DFT results

According to transition-state theory on r2SCAN+rVV10, (cyclopentadienyl)tris(dimethylamido)hafnium adsorbed on a full inhibitor layer of pyridine (bound by pyridine → pyridine*; 2.5 per nm²), less one molecule per cell, on pristine Ru(0001) (1.57 nm² supercell) (remark: not checked against measurements; with estimated vibrations) has an Arrhenius desorption activation energy of the intact molecule at 250 °C of 2.09 eV, a log10 A (s⁻¹), molecular desorption, 250 °C of 23.9, a common logarithm of k_des in s⁻¹ for the molecularly adsorbed species leaving intact at 150 °C of -1.0, a common logarithm of k_des in s⁻¹ for the molecularly adsorbed species leaving intact at 250 °C of 3.8 and a common logarithm of k_des in s⁻¹ for the molecularly adsorbed species leaving intact at 350 °C of 7.0.

According to optB86b-vdW on r2SCAN geometries, a Ru atom occupying a vanadium lattice site in V₂AlC [P6₃/mmc] (remark: not checked against measurements) has a dissolution energy of Ru with elemental bulk Ru and V as reference states of 1.14 eV.

According to HSE06-D3(BJ)//r2SCAN+rVV10, the reaction O-H* + MoCl5 → O-MoCl4* + HCl at a full inhibitor layer of butanethiol (bound by BuSH + OH* → C4H9S* + H2O; 3.0 per nm²), less one molecule per cell, on hydroxylated monoclinic ZrO₂(1̄11) with 4.5 bridging OH nm⁻² (1.33 nm² supercell) (remark: not checked against measurements; from a constrained structure, not a true saddle; the true top may be higher) has a transition-state energy referenced to the reactants at infinite separation of -1.03 eV, a surface reaction barrier starting from the adsorbed state of 1.55 eV and an ETS(inhibited) − ETS(uninhibited), each at its best site of 1.41 eV.

According to r2SCAN + T-matrix and Boltzmann transport, Mo on Al's site in alpha-Al2O3 [R-3c] (neutral, 3 unpaired electrons, averaged over directions) (remark: this method missed its lab check; leaves out scattering by the defect's spin or reorientation) has a concentration of defects at which the phonon thermal conductivity at 300 K falls by 10% of 3e+19 cm⁻³ and a concentration of defects at which the phonon thermal conductivity at 300 K falls by 50% of 5.5e+20 cm⁻³.

According to r2SCAN meta-GGA, an O atom (neighbours Ga at 1.83 Å (which has 4 O), Ga at 1.87 Å (4 O), In at 2.16 Å (5 O); 2.41 Å from the defect) at an O vacancy (charge +2; the missing O was bonded to 3 In and 1 Ga; nearest metals In at 2.2 Å, In at 2.3 Å, Ga at 2.3 Å, In at 2.7 Å and In at 3.4 Å) in non-crystalline InGaZnO₄ formed by cooling at 270 kelvin per picosecond (remark: not checked against measurements; a learned potential made the glass; the structure isn't a minimum in HSE06; without the cell's charged background, about 0.2 eV higher per unit of positive charge; with the core hole its sign may differ) has an initial-state O 1s core-level binding energy shift relative to the O average in the defect-free film of 1.21 eV and an initial-state ΔBE(O 1s) vs. the same atom without the defect of 0.86 eV.

At the PBE0-D3(BJ)//ωB97X-D3(BJ) level, the gas-phase dissociative ionization e⁻ + PhNHMe → C6H6N (SMILES [NH]c1ccccc1) + CH3⁺ + 2 e⁻ (parent molecule: N-methylaniline) shows a thermochemical threshold Eth(0 K) of 13.04 eV.

At the r2SCAN+rVV10 level, the band of the antisymmetric N-H stretch of weakly hydrogen-bonded NH2 bonded to Si (one mode per cell) at the reacting site after the step N-H* + SiMe3Cl → N-SiMe2Cl* + CH4 on β-Si3N4(0001) with 6.0 NH2 and 6.0 NH per nm² (1.5 nm² cell) (remark: the product may have lower forms) shows an average bond length for the stretching mode of 1.012 Å, a longitudinal Cartesian force constant between the bonded atoms of 41.4 eV/Å² and a hydrogen-bond length from H to Cl or N of 2.34 Å.

According to GGA-PBEsol, a 6-atom Ti cluster on monolayer WSe2 (lowest form found, unreacted with the surface) (remark: the same calculation in r2SCAN+rVV10 missed its lab check; rests on an intact structure that is metastable against reacting with the surface) has an energy released per atom when isolated adatoms aggregate into the cluster (positive if exothermic) of 1.85 eV, an energy cost of splitting off one atom as an isolated adatom of 2.53 eV, an excess energy per atom relative to the bulk metal of 1.88 eV, a cluster binding energy per atom with respect to atoms in vacuum (> 0 if bound) of 3.95 eV, a fragmentation energy, N → 4 + 2 atoms, both fragments adsorbed of 3.24 eV and a fragmentation energy, N → 3 + 3 atoms, both fragments adsorbed of 1.41 eV.

According to r2SCAN+rVV10, a wurtzite-type AlN(0001) capacitor with Al-terminated NiAl(001) electrodes at zero bias (8 cation layers, CsCl-type NiAl pseudomorphic to the film, single ferroelectric domain, abrupt junctions) (remark: not checked against measurements; the electrode is strained by up to 6.0%) has a zero-field surface-normal polarization of the local structure at mid-thickness (layered hexagonal P6₃/mmc phase taken as P = 0) of 137.6 μC/cm2, a mid-film electric displacement of 139.9 μC/cm2 and a mid-film strain along the film normal, referenced to bulk with identical in-plane lattice constants of 0.2 %.

According to rev-vdW-DF2, Zn adatom on Co(0001) has a nearest surface Co distance from adsorbate Zn of 2.46 Å.

According to HSE06 hybrid DFT, a C dangling bond with three Si neighbors and an added H atom near the polar 4H-SiC/SiO₂ interface (interface 2 (SiO₂ on the carbon face, (0001̄), of 4H-SiC), 0.9 Å into the 4H-SiC) (remark: one site in one model; a lower structure may be missing; this method missed its lab check) has a defect passivation energy (products minus reactants) for a molecular H₂ reservoir, with EF midway between the VBM and CBM of 4H-SiC of -2.19 eV.

According to rev-vdW-DF2, SiHI₂ adsorbed on the (110) facet of tetragonal-phase MoSi₂ terminated by molybdenum and silicon (remark: some starts fell apart, so it may be short-lived) has a net Bader charge of the adsorbate of -0.45 e, a change in work function due to adsorption of one adsorbate per 1.25 nm² of 0.17 eV and an ω_max of the adsorbate (harmonic) of 2040 cm^-1.

According to r2SCAN meta-GGA, Sb substituting for Si at the (011) twin boundary in MnP-type NiSi (substituting for Si 2.0 Å from the boundary plane, one solute atom per 0.66 nm²) (remark: not checked against measurements) has a bulk-to-segregation-site energy difference for the solute, substitutional in bulk NiSi as reference (negative = exothermic segregation) of -0.08 eV.

At the rev-vdW-DF2//r2SCAN+rVV10 level, the reaction MoO2Cl* + H2 → MoHO2* + HCl on AlN(0001) surface (3/4 ML NH₂ + 1/4 ML NH₃ atop Al) bearing N-MoO₂Cl* formed from N-H* and MoO₂Cl₂ with release of HCl (1.00 nm² supercell) (remark: not checked against measurements; the polar slab has an unscreened field; the precursor's own reaction is doubtful; the reference surface relaxed to a lower form) shows a surface reaction barrier starting from the adsorbed state of 1.53 eV, a transition-state energy referenced to the reactants at infinite separation of 1.44 eV, a reaction energy to the fully separated products, referenced to the separated reactants of 1.75 eV and a ΔE_rxn (separated reactants → separated products, surface annealed) of 1.49 eV.

At the r2SCAN meta-GGA level, an isolated Al adatom on C15-type Al₂Sc(111) with Al termination (non-reconstructed surface, lowest-γ termination) (remark: not checked against measurements; uses lower magnetic states in which it wasn't relaxed) shows an attempt frequency (Vineyard) of 3.3 THz and a TS imaginary frequency (magnitude) of 1.7 THz.

At the HISS level, an O vacancy near the interface of SiO₂ on Si₀.₇₅Ge₀.₂₅(001) strained to Si (0.1 Å into the amorphous SiO2 from interface 1, total charge 0, reaction: Si-Si + H2O → Si-OH + H-Si) (remark: one path at one site in one model; not checked against measurements) shows a forward barrier height of 1.64 eV, a reverse barrier of 2.97 eV and a reaction energy, ΔE of -1.33 eV.

According to PBE0-D3(BJ), the gas-phase reaction InH(NMe2)2 → In(NMe2)2 + H has a reactant In-H distance to the leaving group of 1.708 Å, a total Mayer-Wiberg bond order to the leaving ligand of 0.92, a relaxed stretching force constant of the bond being broken of 198 N/m, a net Bader charge on the leaving group in the reactant of -0.33 e and a vertical bond dissociation energy, electronic energy only of 306 kJ mol⁻¹.

At the r2SCAN+rVV10 level, an isolated slab with 2 metal-atom layers built from bulk ferroelectric Pca21 HfO₂ in the (001) orientation (polar axis [001], no adsorbates, faces labeled by the initial (as-cut) polarization direction) (remark: this method missed its lab check; the film left that phase as it relaxed, and what it became depends on the search) shows an interlayer relaxation between cation layers 1 and 2 relative to the bulk (numbered from the positive polar surface) of 9.3 %.

According to HSE06 hybrid DFT, a Se atom occupying an As lattice site in cubic BAs (charge state +1) has an isotropic on-site force constant of Se of 17.2 eV/Å².

According to r2SCAN + Boltzmann transport with a constant mean free path, Zr5Sn3B [P63/mcm] (r2SCAN structure) (remark: not checked against measurements) has a transverse orbital magnetoresistance Δρ/ρ at Bλ = 100 T nm (averaged over three axes) of 3.9 %, a transverse orbital magnetoresistance Δρ/ρ at Bλ = 1000 T nm (averaged over three axes) of 66 %, a longitudinal Lorentz-force magnetoresistance Δρ/ρ0 (three-axis mean, B × mean free path = 100 T nm) of 1.7 % and a longitudinal Lorentz-force magnetoresistance Δρ/ρ0 (three-axis mean, B × mean free path = 1000 T nm) of 20 %.

According to ωB97X-D3(BJ), gaseous Zr(NMe2)⁺ (triplet, rearranged, cation of: (dimethylamido)zirconium) has a ZPE correction of 2.228 eV.

At the B3LYP-D4/C-PCM level, the third intermediate in the aqueous cleavage of the Ge-O bond of Ge(OH)2F-OSiH3 (a cluster model of SiGe's oxide) by F⁻ (3 further explicit waters, etchant at 1 mol/L, associative path; at this point: adduct) shows a Ge(central)–O(leaving) bond length of 2.160 Å.

At the ωB97M-V/SMD//B3LYP-D4 level, the second transition state in the aqueous cleavage of the Ga-O bond of [Ga(OH)3-OSi(OH)3]⁻ (a cluster model of a silicate of Ga) by H3PO4 (3 further explicit waters, etchant at 1 mol/L, a path on which the metal first binds the new group; at this point: H transfer) shows a Ga-O WBO (bond to leaving group) of 0.41, an IAO-derived charge of the gallium center of 1.32 e and a q_IAO(leaving O) of -0.91 e.

According to B2GP-PLYP-D3(BJ)//ωB97X-D3(BJ), the gas-phase dissociative ionization e⁻ + TiCpMe3 → TiMe3⁺ + Cp + 2 e⁻ (remark: not checked against measurements) has a thermochemical threshold Eth(0 K) of 10.89 eV.

At the scalar-relativistic PBE0 level, an isolated neutral O–Ni atom pair (energies in the center-of-mass system, classical scattering by the repulsive branch of the lowest state identified) (remark: not checked against measurements) shows a diffusion cross-section Q⁽¹⁾ at E = 100 eV of 2.04 Å², a diffusion cross-section Q⁽¹⁾ at E = 300 eV of 1.18 Å², a diffusion cross-section Q⁽¹⁾ at E = 1000 eV of 0.594 Å² and a diffusion cross-section Q⁽¹⁾ at E = 3000 eV of 0.264 Å².

At the HSE06 hybrid DFT level, a P atom occupying an O lattice site in MgO [Fm3̄m] (charge 0, spin 1/2, about D3d symmetry, nucleus: O with 6 Mg at 2.09 to 2.10 Å, 5.95 Å from the atom with the most spin, mean of 6 alike) shows a ¹⁷O hyperfine coupling (Axx + Ayy + Azz)/3 of -0.54 MHz, a uniaxial hyperfine constant b of the oxygen-17 nucleus (A∥ = a + 2b) of -0.32 MHz, a nuclear quadrupole coupling constant of ¹⁷O of 0.12 MHz, an EFG asymmetry parameter η of 0.27, an integrated spin magnetization in the atom's Voronoi volume of 0.002 electrons and a site-projected net spin of p character (PAW sphere) of 0.001 electrons.

At the r2SCAN meta-GGA level, an O atom (bonded to 2 In and 1 Ga; to 3 In without the defect; 3.22 Å from the defect) at an O vacancy holding one H (charge -1; as H on metal; the missing O was bonded to 3 In and 1 Ga; nearest metals In at 2.0 Å, Ga at 2.1 Å, In at 2.5 Å, In at 3.3 Å and In at 3.6 Å) in amorphous In-Ga oxide (In:Ga = 3:1) (remark: not checked against measurements; a learned potential made the glass; it may ionize in a larger cell; metals trap two of the electrons, and in HSE06 such forms are almost never as stable as charge +1; includes a lasting rearrangement of the glass; without the cell's charged background, about 0.2 eV higher per unit of positive charge; with the core hole its sign may differ) shows an initial-state O 1s core-level binding energy shift relative to the O average in the defect-free film of -0.28 eV and an initial-state ΔBE(O 1s) vs. the same atom without the defect of -0.14 eV.

According to r2SCAN+rVV10, a free-standing (111) film of 5 cation layers cut from cubic (fluorite, Fm-3m) CeO2 (with 1 × (O replaced by 2 F) on each face per 51 Å² cell) (remark: not checked against measurements) has a cation interlayer distance d_1,2, counted from the surface and averaged over the two sides of the slab of 3.125 Å and a cation interlayer distance d_2,3, counted from the surface and averaged over the two sides of the slab of 3.136 Å.

At the PBE0-D3(BJ)//ωB97X-D3(BJ) level, the AsCl(SH) + Cl⁻ channel of DEA to gaseous AsCl₂(SH) (remark: not checked against measurements) shows a thermochemical threshold Eth(0 K) of -0.38 eV.

According to r2SCAN+rVV10//rev-vdW-DF2, the CCHCO* fragmentation step giving CHC* + CO* on an Ir(211) slab (remark: the same calculation in rev-vdW-DF2 missed its lab check) has an activation barrier relative to the adsorbed reactant of 0.37 eV.

At the r2SCAN meta-GGA level, a Ga atom (bonded to 4 O; to 5 O without the defect; 2.26 Å from the defect) at an O vacancy (charge 0; the missing O was bonded to 3 Ga; nearest metals Ga at 1.5 Å, Ga at 1.6 Å, Ga at 2.3 Å, In at 3.1 Å and Ga at 3.4 Å) in a-In-Ga-O (cation ratio In:Ga = 1:5) (remark: such values missed their lab check; a learned potential made the glass) shows a ⁷¹Ga quadrupole coupling C_Q (eQV_zz/h) of 22.0 MHz and an EFG asymmetry parameter η of 0.22.

At the scalar-relativistic ωB97M-V level, an isolated pair of neutral Sc and Tl atoms (lowest electronic state found, spin-unrestricted) (remark: unlike r2SCAN's) shows a difference between the numbers of majority- and minority-spin electrons at 0.9 Å of 2, a difference between the numbers of majority- and minority-spin electrons at 1.2 Å of 2, a difference between the numbers of majority- and minority-spin electrons at 1.3 Å of 2 and a difference between the numbers of majority- and minority-spin electrons at 1.6 Å of 2.